formula, space group, system, functional, remark, result
trigonal Pt₂SSeTe₂, "P3m1, no. 156", -, DFT (LDA), doubtful: it includes the strain energy of another functional's geometry, formation enthalpy -0.38 eV/atom
tetragonal Ba₂O₆TiZr, "P4/mmm, no. 123", +2.4% uniaxial deformation along [001], MACE-MPA-0 (machine-learned potential), -, E(ε) − E(0) 5.628 meV/atom; longitudinal stress in uniaxial tension (+) or compression (−) 5.079 GPa